Simulation summary

- Y2Se3(10-11) surface [R-3c, #167], 11.7 Å thick film: PBEsol electron affinity (EA) 3.7 eV
- ordered In0.5Ga0.5S(010) surface [P2_1/m, #11], 7.3 Å thick film: PBEsol electron affinity (EA) 3.6 eV
- InClBr2 [C2, #5], two-dimensional (2D) nanosheet, 3-layer slab: HSEsol electron affinity (EA) 4.2 eV
- Cs2Se, (010) slab, about 10 Å thick, with rubidium in place of the outermost cesium: r2SCAN electron affinity (EA) 0.9 eV
- Ca2SiO4 [C2/c], (001) surface, 8.9 Å film: HISS electron affinity (EA) 1.9 eV
- Sn2Te5(100) surface [C2/m, #12], 17.5 Å thick film: HISS electron affinity (EA) 3.8 eV
- Cd5SSe4 [I-4], (100) surface, 19.1 Å film: r²SCAN+D3(BJ)-ATM electron affinity (EA) 5.0 eV
- SnSi2Ge3 [Cmc21], (110) surface, 7.9 Å film, hydrogen-capped: r2SCAN electron affinity (EA) 3.2 eV